Crystal, Theory, Calculated Eg [eV]
MgAgAs-type TiPtGe, WC, 0.89